orthorhombic Ti8CrSb2 [No. 71]
functional: DFT-r2SCAN
DOS at the Fermi level: 0.66 per eV per atom

tetragonal SrLaRu2Si2 [No. 99]
functional: DFT-r2SCAN
DOS at the Fermi level: 0.60 per eV per atom

tetragonal La2MgCu3Zn4 [No. 115]
functional: DFT-r2SCAN
DOS at the Fermi level: 0.67 per eV per atom

orthorhombic Sc5Bi3 [No. 62]
functional: DFT-r2SCAN
DOS at the Fermi level: 0.73 per eV per atom

Cu2Au2Zn3 [R-3m]
functional: DFT-r2SCAN
DOS at the Fermi level: 0.25 per eV per atom

orthorhombic YIn [No. 63]
functional: DFT-r2SCAN
DOS at the Fermi level: 0.62 per eV per atom

Tl2Mn2SbSe6 [C2/m]
functional: r2SCAN+rVV10
DOS at the Fermi level: 0.37 per eV per atom

Ba6Au3P [P21/c]
functional: DFT-r2SCAN
DOS at the Fermi level: 0.64 per eV per atom

monoclinic InTiS2 [No. 12]
functional: DFT-r2SCAN
DOS at the Fermi level: 0.51 per eV per atom

tetragonal CaRhPtGa2 [No. 129]
functional: DFT-r2SCAN
DOS at the Fermi level: 0.37 per eV per atom

CaPdSn2 [P21/m]
functional: DFT-r2SCAN
DOS at the Fermi level: 0.39 per eV per atom

rhombohedral Sc2InS [No. 160]
functional: DFT-r2SCAN
DOS at the Fermi level: 0.46 per eV per atom